Simulation summary

When Ge₂S₃ (C2/m, No. 12) is calculated with HSE, the calculated bandgap energy is 0.00 eV.